[GGA-PBEsol] monoclinic SnGeSSe (No. 6), S_{Se}^× (next to 2 Ge and 1 Sn), pure-element reservoirs, 32-atom supercell (remark: doubtful: it includes the strain energy of another functional's geometry): defect formation energy = -0.06 eV
[GGA-PBE] orthorhombic HfTiSi2 (No. 26), V_{Ti}^×, 32-atom host supercell: DOS within ~0.4 eV of EF = 0.417 states/eV per atom
[AM05] rhombohedral Ga4Al4N4As3P (No. 160): DOS within ~0.4 eV of EF = 0.130 states/eV per atom
[LAK] rhombohedral CoNiSi4 (No. 166): DOS within ~0.4 eV of EF = 0.160 states/eV per atom